Relaxed structures from a DFT study of N2 adsorbed on hydroxylated monoclinic HfO2(001), with 7.6 bridging OH per nm²

They can include metastable forms and reference structures, such as a clean host or a free molecule. Learned potentials proposed many of the starting structures, and made any amorphous part.

A slab (H16Hf32N2O72), relaxed in r2SCAN+rVV10 with the first 36 atoms held:
122
Lattice="10.179 0 0 0 10.3684 0 0 0 28" pbc="T T F"
H 3.292 1.962 5
H 8.381 1.962 5.001
H 3.289 7.146 5
H 8.379 7.145 5
O 3.831 1.323 5.473
O 8.92 1.323 5.473
O 3.829 6.508 5.472
O 8.919 6.507 5.472
H 0.565 0.193 5.641
H 5.654 0.192 5.641
H 0.564 5.377 5.64
H 5.653 5.374 5.643
O 4.339 3.885 5.775
O 9.429 3.885 5.775
O 4.34 9.069 5.774
O 9.429 9.069 5.774
O 1.188 0.791 6.1
O 6.277 0.791 6.099
O 1.187 5.975 6.099
O 6.276 5.973 6.1
Hf 2.993 4.966 6.691
Hf 8.083 4.966 6.691
Hf 2.994 10.15 6.691
Hf 8.083 10.15 6.691
Hf 5.069 2.405 6.925
Hf 10.159 2.406 6.925
Hf 5.069 7.59 6.924
Hf 10.158 7.59 6.924
O 1.733 3.438 7.218
O 6.823 3.437 7.218
O 1.733 8.621 7.218
O 6.823 8.621 7.218
O 3.591 1.225 8.029
O 8.681 1.225 8.029
O 3.591 6.409 8.028
O 8.681 6.409 8.028
O 4.034 3.887 8.311
O 9.123 3.887 8.312
O 4.035 9.072 8.311
O 9.122 9.072 8.314
O 0.813 1.645 8.836
O 5.905 1.642 8.835
O 0.815 6.828 8.835
O 5.904 6.828 8.834
Hf 2.463 2.77 9.202
Hf 7.552 2.771 9.203
Hf 2.463 7.955 9.201
Hf 7.551 7.957 9.204
Hf 4.703 0.216 9.657
Hf 9.788 0.218 9.656
Hf 4.698 5.402 9.654
Hf 9.788 5.402 9.654
O 1.296 4.257 9.946
O 6.386 4.258 9.946
O 1.3 9.448 9.94
O 6.389 9.443 9.952
O 3.131 1.326 10.598
O 8.218 1.327 10.6
O 3.129 6.51 10.595
O 8.218 6.512 10.597
O 3.619 3.838 10.875
O 8.71 3.837 10.876
O 3.626 9.021 10.874
O 8.712 9.024 10.884
O 0.36 0.9 11.537
O 5.452 0.901 11.538
O 0.358 6.083 11.532
O 5.453 6.089 11.53
Hf 2.053 4.947 11.817
Hf 7.144 4.949 11.818
Hf 2.053 10.128 11.816
Hf 7.152 10.136 11.83
Hf 4.28 2.396 12.27
Hf 9.374 2.398 12.275
Hf 4.295 7.586 12.27
Hf 9.375 7.583 12.274
O 0.855 3.509 12.629
O 5.94 3.511 12.623
O 0.874 8.668 12.602
O 5.961 8.689 12.628
O 2.699 1.278 13.17
O 7.803 1.285 13.18
O 2.723 6.461 13.164
O 7.797 6.468 13.173
O 3.167 3.945 13.437
O 8.255 3.949 13.434
O 3.178 9.13 13.433
O 8.274 9.143 13.463
O 4.978 1.764 14.265
O 10.077 1.768 14.28
O 5.005 6.943 14.273
O 10.097 6.925 14.26
Hf 1.676 2.759 14.543
Hf 6.75 2.762 14.534
Hf 1.687 7.926 14.524
Hf 6.769 7.953 14.55
Hf 3.737 0.211 14.789
Hf 8.831 0.232 14.832
Hf 3.751 5.394 14.786
Hf 8.835 5.397 14.786
O 5.571 4.401 15.345
O 0.496 9.555 15.272
O 5.565 9.589 15.33
O 0.476 4.391 15.351
O 2.383 1.284 15.72
O 7.4 1.272 15.704
O 2.399 6.463 15.713
O 7.497 6.481 15.721
H 1.106 10.156 15.743
H 6.185 10.233 15.739
H 1.101 5.004 15.79
H 6.193 5.006 15.797
O 2.923 3.84 15.992
O 8.005 3.837 15.987
O 2.915 9.021 15.989
O 8.008 9.036 16.024
H 3.462 3.195 16.455
H 8.558 3.208 16.454
H 3.452 8.379 16.459
H 8.543 8.367 16.459
N 9.728 0.978 17.298
N 9.898 1.249 18.342

A slab (H16Hf32N2O72), relaxed in r2SCAN+rVV10 with the first 36 atoms held:
122
Lattice="10.179 0 0 0 10.3684 0 0 0 28" pbc="T T F"
H 3.292 1.962 5
H 8.381 1.962 5.001
H 3.289 7.146 5
H 8.379 7.145 5
O 3.831 1.323 5.473
O 8.92 1.323 5.473
O 3.829 6.508 5.472
O 8.919 6.507 5.472
H 0.565 0.193 5.641
H 5.654 0.192 5.641
H 0.564 5.377 5.64
H 5.653 5.374 5.643
O 4.339 3.885 5.775
O 9.429 3.885 5.775
O 4.34 9.069 5.774
O 9.429 9.069 5.774
O 1.188 0.791 6.1
O 6.277 0.791 6.099
O 1.187 5.975 6.099
O 6.276 5.973 6.1
Hf 2.993 4.966 6.691
Hf 8.083 4.966 6.691
Hf 2.994 10.15 6.691
Hf 8.083 10.15 6.691
Hf 5.069 2.405 6.925
Hf 10.159 2.406 6.925
Hf 5.069 7.59 6.924
Hf 10.158 7.59 6.924
O 1.733 3.438 7.218
O 6.823 3.437 7.218
O 1.733 8.621 7.218
O 6.823 8.621 7.218
O 3.591 1.225 8.029
O 8.681 1.225 8.029
O 3.591 6.409 8.028
O 8.681 6.409 8.028
O 4.034 3.887 8.312
O 9.124 3.887 8.311
O 4.033 9.072 8.314
O 9.125 9.072 8.311
O 0.816 1.643 8.835
O 5.903 1.644 8.836
O 0.815 6.828 8.834
O 5.904 6.828 8.835
Hf 2.463 2.772 9.203
Hf 7.553 2.77 9.201
Hf 2.461 7.957 9.204
Hf 7.553 7.955 9.202
Hf 4.699 0.218 9.656
Hf 9.793 0.216 9.657
Hf 4.699 5.402 9.654
Hf 9.788 5.402 9.654
O 1.297 4.258 9.947
O 6.386 4.257 9.945
O 6.39 9.448 9.94
O 1.3 9.443 9.952
O 3.129 1.327 10.6
O 8.221 1.326 10.598
O 3.129 6.512 10.598
O 8.219 6.511 10.595
O 3.621 3.838 10.876
O 8.71 3.838 10.874
O 3.623 9.025 10.884
O 8.716 9.022 10.875
O 0.364 0.902 11.538
O 5.45 0.901 11.537
O 0.364 6.09 11.531
O 5.448 6.084 11.532
Hf 2.056 4.949 11.819
Hf 7.143 4.947 11.816
Hf 2.063 10.136 11.83
Hf 7.144 10.128 11.817
Hf 4.285 2.399 12.275
Hf 9.37 2.396 12.27
Hf 4.287 7.583 12.274
Hf 9.386 7.586 12.27
O 0.851 3.512 12.623
O 5.946 3.511 12.629
O 0.873 8.69 12.629
O 5.964 8.67 12.603
O 2.714 1.285 13.18
O 7.79 1.279 13.17
O 2.709 6.469 13.173
O 7.813 6.462 13.164
O 8.258 3.945 13.436
O 3.166 3.95 13.435
O 8.268 9.13 13.433
O 3.186 9.143 13.463
O 4.989 1.768 14.278
O 10.069 1.765 14.265
O 5.009 6.926 14.26
O 10.095 6.944 14.274
Hf 1.661 2.763 14.535
Hf 6.766 2.76 14.542
Hf 6.777 7.928 14.524
Hf 1.681 7.954 14.551
Hf 3.743 0.233 14.832
Hf 8.828 0.212 14.789
Hf 3.746 5.398 14.787
Hf 8.842 5.395 14.786
O 0.482 4.402 15.345
O 0.476 9.59 15.331
O 5.586 9.555 15.273
O 5.566 4.39 15.352
O 2.314 1.274 15.705
O 7.473 1.285 15.719
O 2.408 6.482 15.721
O 7.49 6.463 15.713
H 1.097 10.233 15.742
H 6.196 10.158 15.743
H 1.104 5.007 15.797
H 6.191 5.003 15.791
O 2.915 3.839 15.988
O 8.013 3.841 15.992
O 2.921 9.037 16.025
O 8.006 9.022 15.99
H 3.465 3.21 16.457
H 8.554 3.196 16.454
H 3.456 8.37 16.461
H 8.544 8.38 16.458
N 4.67 1.025 17.285
N 4.871 1.354 18.307

A slab (H16Hf32N2O72), relaxed in r2SCAN+rVV10 with the first 36 atoms held:
122
Lattice="10.179 0 0 0 10.3684 0 0 0 28" pbc="T T F"
H 3.292 1.962 5
H 8.381 1.962 5.001
H 3.289 7.146 5
H 8.379 7.145 5
O 3.831 1.323 5.473
O 8.92 1.323 5.473
O 3.829 6.508 5.472
O 8.919 6.507 5.472
H 0.565 0.193 5.641
H 5.654 0.192 5.641
H 0.564 5.377 5.64
H 5.653 5.374 5.643
O 4.339 3.885 5.775
O 9.429 3.885 5.775
O 4.34 9.069 5.774
O 9.429 9.069 5.774
O 1.188 0.791 6.1
O 6.277 0.791 6.099
O 1.187 5.975 6.099
O 6.276 5.973 6.1
Hf 2.993 4.966 6.691
Hf 8.083 4.966 6.691
Hf 2.994 10.15 6.691
Hf 8.083 10.15 6.691
Hf 5.069 2.405 6.925
Hf 10.159 2.406 6.925
Hf 5.069 7.59 6.924
Hf 10.158 7.59 6.924
O 1.733 3.438 7.218
O 6.823 3.437 7.218
O 1.733 8.621 7.218
O 6.823 8.621 7.218
O 3.591 1.225 8.029
O 8.681 1.225 8.029
O 3.591 6.409 8.028
O 8.681 6.409 8.028
O 4.033 3.887 8.315
O 9.125 3.887 8.312
O 4.034 9.071 8.311
O 9.123 9.072 8.311
O 0.815 1.644 8.835
O 5.904 1.643 8.835
O 0.815 6.827 8.835
O 5.903 6.829 8.836
Hf 2.461 2.773 9.205
Hf 7.553 2.772 9.202
Hf 2.463 7.956 9.203
Hf 7.553 7.955 9.201
Hf 4.699 0.217 9.655
Hf 9.788 0.218 9.654
Hf 4.699 5.403 9.656
Hf 9.793 5.4 9.657
O 6.39 4.263 9.94
O 1.297 9.443 9.946
O 6.386 9.441 9.945
O 1.3 4.259 9.952
O 3.129 1.328 10.598
O 8.219 1.327 10.595
O 3.129 6.511 10.6
O 8.221 6.51 10.597
O 3.623 3.841 10.884
O 8.715 3.838 10.875
O 3.621 9.022 10.876
O 8.709 9.023 10.874
O 0.364 0.905 11.531
O 5.448 0.9 11.532
O 0.363 6.086 11.538
O 5.45 6.085 11.537
Hf 7.143 4.944 11.816
Hf 2.062 4.952 11.83
Hf 2.055 10.134 11.818
Hf 7.143 10.132 11.816
Hf 4.286 2.399 12.274
Hf 9.385 2.402 12.27
Hf 4.285 7.583 12.275
Hf 9.37 7.58 12.27
O 0.872 3.506 12.628
O 5.964 3.485 12.603
O 0.851 8.696 12.623
O 5.945 8.694 12.629
O 2.708 1.285 13.173
O 7.812 1.277 13.164
O 2.714 6.47 13.179
O 7.79 6.463 13.17
O 8.268 3.946 13.433
O 3.166 9.134 13.434
O 8.258 9.13 13.436
O 3.186 3.959 13.463
O 5.009 1.742 14.26
O 10.095 1.76 14.274
O 10.068 6.949 14.265
O 4.989 6.953 14.278
Hf 6.777 2.743 14.524
Hf 1.661 7.947 14.534
Hf 6.766 7.944 14.542
Hf 1.68 2.77 14.551
Hf 3.745 0.214 14.787
Hf 8.841 0.211 14.786
Hf 3.743 5.417 14.832
Hf 8.828 5.396 14.789
O 0.476 4.406 15.331
O 5.586 4.371 15.273
O 0.481 9.586 15.344
O 5.565 9.575 15.351
O 2.408 1.298 15.721
O 7.489 1.279 15.713
H 1.097 5.05 15.74
H 6.196 4.974 15.743
O 2.312 6.458 15.704
O 7.473 6.469 15.719
H 1.104 10.191 15.797
H 6.19 10.188 15.791
O 8.005 3.838 15.989
O 2.92 3.853 16.025
O 2.915 9.023 15.987
O 8.012 9.025 15.992
H 3.454 3.185 16.462
H 8.543 3.196 16.459
H 3.467 8.394 16.455
H 8.553 8.38 16.454
N 4.66 6.205 17.284
N 4.85 6.53 18.309

A slab (H16Hf32N2O72), relaxed in r2SCAN+rVV10 with the first 36 atoms held:
122
Lattice="10.179 0 0 0 10.3684 0 0 0 28" pbc="T T F"
H 3.292 1.962 5
H 8.381 1.962 5.001
H 3.289 7.146 5
H 8.379 7.145 5
O 3.831 1.323 5.473
O 8.92 1.323 5.473
O 3.829 6.508 5.472
O 8.919 6.507 5.472
H 0.565 0.193 5.641
H 5.654 0.192 5.641
H 0.564 5.377 5.64
H 5.653 5.374 5.643
O 4.339 3.885 5.775
O 9.429 3.885 5.775
O 4.34 9.069 5.774
O 9.429 9.069 5.774
O 1.188 0.791 6.1
O 6.277 0.791 6.099
O 1.187 5.975 6.099
O 6.276 5.973 6.1
Hf 2.993 4.966 6.691
Hf 8.083 4.966 6.691
Hf 2.994 10.15 6.691
Hf 8.083 10.15 6.691
Hf 5.069 2.405 6.925
Hf 10.159 2.406 6.925
Hf 5.069 7.59 6.924
Hf 10.158 7.59 6.924
O 1.733 3.438 7.218
O 6.823 3.437 7.218
O 1.733 8.621 7.218
O 6.823 8.621 7.218
O 3.591 1.225 8.029
O 8.681 1.225 8.029
O 3.591 6.409 8.028
O 8.681 6.409 8.028
O 4.036 3.887 8.312
O 9.122 3.887 8.315
O 4.035 9.071 8.31
O 9.123 9.072 8.312
O 0.814 1.645 8.837
O 5.904 1.643 8.834
O 0.813 6.83 8.835
O 5.905 6.827 8.836
Hf 2.465 2.771 9.202
Hf 7.55 2.772 9.204
Hf 2.463 7.955 9.2
Hf 7.553 7.955 9.203
Hf 4.699 0.217 9.654
Hf 9.788 0.218 9.655
Hf 4.704 5.4 9.657
Hf 9.789 5.402 9.655
O 1.302 4.263 9.938
O 1.297 9.445 9.943
O 6.387 9.443 9.946
O 6.39 4.258 9.955
O 3.131 1.326 10.597
O 8.217 1.329 10.598
O 3.132 6.511 10.596
O 8.218 6.51 10.6
O 3.628 3.835 10.876
O 8.712 3.843 10.886
O 3.62 9.023 10.872
O 8.71 9.022 10.876
O 0.355 0.899 11.537
O 5.454 0.903 11.531
O 0.362 6.081 11.531
O 5.451 6.083 11.541
Hf 2.056 4.943 11.815
Hf 7.151 4.951 11.834
Hf 2.053 10.132 11.816
Hf 7.146 10.132 11.818
Hf 4.296 2.399 12.272
Hf 9.376 2.405 12.274
Hf 4.276 7.58 12.267
Hf 9.378 7.577 12.272
O 0.876 3.487 12.602
O 5.967 3.496 12.631
O 0.861 8.685 12.616
O 5.944 8.693 12.62
O 2.722 1.277 13.167
O 7.801 1.282 13.174
O 2.698 6.46 13.166
O 7.801 6.474 13.18
O 3.179 3.943 13.433
O 3.167 9.128 13.433
O 8.264 9.128 13.438
O 8.274 3.965 13.47
O 5.012 1.746 14.278
O 10.089 1.763 14.263
O 10.078 6.944 14.266
O 4.967 6.956 14.259
Hf 1.685 2.751 14.527
Hf 1.67 7.943 14.538
Hf 6.747 7.933 14.524
Hf 6.773 2.765 14.556
Hf 3.747 0.205 14.789
Hf 8.851 0.21 14.769
Hf 3.736 5.395 14.787
Hf 8.82 5.424 14.847
O 0.49 4.371 15.283
O 5.56 4.396 15.32
O 0.514 9.614 15.3
O 5.565 9.584 15.361
O 2.394 1.281 15.714
O 7.499 1.271 15.726
H 1.101 4.977 15.747
H 6.187 5.071 15.687
O 7.322 6.407 15.687
O 2.38 6.468 15.716
H 1.135 10.243 15.727
H 6.209 10.255 15.678
O 8.067 8.959 15.913
O 2.913 3.84 15.992
O 8.013 3.837 16.029
O 2.927 9.018 15.991
H 8.575 3.176 16.441
H 3.469 8.367 16.442
H 3.458 3.196 16.451
H 7.878 8.943 16.852
N 9.668 6.307 17.173
N 9.854 6.768 18.145

A slab (H16Hf32N2O72), relaxed in r2SCAN+rVV10 with the first 36 atoms held:
122
Lattice="10.179 0 0 0 10.3684 0 0 0 28" pbc="T T F"
H 3.292 1.962 5
H 8.381 1.962 5.001
H 3.289 7.146 5
H 8.379 7.145 5
O 3.831 1.323 5.473
O 8.92 1.323 5.473
O 3.829 6.508 5.472
O 8.919 6.507 5.472
H 0.565 0.193 5.641
H 5.654 0.192 5.641
H 0.564 5.377 5.64
H 5.653 5.374 5.643
O 4.339 3.885 5.775
O 9.429 3.885 5.775
O 4.34 9.069 5.774
O 9.429 9.069 5.774
O 1.188 0.791 6.1
O 6.277 0.791 6.099
O 1.187 5.975 6.099
O 6.276 5.973 6.1
Hf 2.993 4.966 6.691
Hf 8.083 4.966 6.691
Hf 2.994 10.15 6.691
Hf 8.083 10.15 6.691
Hf 5.069 2.405 6.925
Hf 10.159 2.406 6.925
Hf 5.069 7.59 6.924
Hf 10.158 7.59 6.924
O 1.733 3.438 7.218
O 6.823 3.437 7.218
O 1.733 8.621 7.218
O 6.823 8.621 7.218
O 3.591 1.225 8.029
O 8.681 1.225 8.029
O 3.591 6.409 8.028
O 8.681 6.409 8.028
O 4.034 3.887 8.311
O 9.123 3.887 8.312
O 4.035 9.072 8.311
O 9.122 9.072 8.314
O 0.814 1.645 8.836
O 5.905 1.643 8.835
O 0.815 6.828 8.835
O 5.904 6.828 8.834
Hf 2.463 2.771 9.202
Hf 7.552 2.772 9.203
Hf 2.463 7.955 9.201
Hf 7.551 7.957 9.204
Hf 4.703 0.216 9.657
Hf 9.789 0.218 9.656
Hf 4.699 5.402 9.654
Hf 9.788 5.402 9.654
O 1.296 4.257 9.946
O 6.386 4.258 9.946
O 1.301 9.448 9.94
O 6.39 9.443 9.952
O 3.131 1.326 10.598
O 8.218 1.327 10.6
O 3.13 6.511 10.595
O 8.218 6.512 10.597
O 3.62 3.838 10.874
O 8.711 3.838 10.876
O 3.626 9.022 10.874
O 8.713 9.025 10.884
O 0.36 0.901 11.537
O 5.453 0.902 11.538
O 0.358 6.084 11.532
O 5.453 6.09 11.53
Hf 2.053 4.947 11.816
Hf 7.145 4.949 11.818
Hf 2.054 10.128 11.816
Hf 7.152 10.136 11.83
Hf 4.28 2.396 12.27
Hf 9.374 2.399 12.275
Hf 4.296 7.586 12.27
Hf 9.376 7.583 12.274
O 0.856 3.51 12.629
O 5.94 3.512 12.623
O 0.874 8.669 12.602
O 5.962 8.69 12.628
O 2.7 1.279 13.17
O 7.803 1.286 13.18
O 2.723 6.462 13.164
O 7.798 6.469 13.173
O 3.168 3.945 13.437
O 8.255 3.95 13.434
O 3.178 9.13 13.433
O 8.275 9.143 13.463
O 4.979 1.765 14.265
O 10.078 1.769 14.279
O 5.005 6.944 14.273
O 10.098 6.926 14.26
Hf 1.677 2.76 14.542
Hf 6.75 2.763 14.534
Hf 1.688 7.927 14.524
Hf 6.77 7.954 14.55
Hf 3.738 0.212 14.789
Hf 8.832 0.233 14.832
Hf 3.752 5.395 14.786
Hf 8.835 5.398 14.786
O 5.571 4.402 15.344
O 0.497 9.556 15.272
O 5.566 9.59 15.33
O 0.476 4.391 15.351
O 2.383 1.285 15.719
O 7.401 1.274 15.704
O 2.4 6.463 15.713
O 7.498 6.482 15.721
H 1.107 10.158 15.742
H 6.186 10.233 15.741
H 1.101 5.005 15.79
H 6.193 5.007 15.797
O 2.923 3.841 15.992
O 8.005 3.839 15.987
O 2.916 9.022 15.989
O 8.01 9.037 16.025
H 3.464 3.196 16.454
H 8.556 3.21 16.456
H 3.454 8.38 16.458
H 8.544 8.369 16.462
N 9.751 1.015 17.283
N 9.947 1.333 18.31
